compound & space group & system & theory & strain energy [meV per atom] & stress along the uniaxial loading direction (positive for tension) [GPa] \\
\hline
trigonal Sc2Ge2Te5 & P-3m1, #164 & +2.4% uniaxial strain along [11-20], other dimensions held & rev-vdW-DF2 & 3.661 & 1.730 \\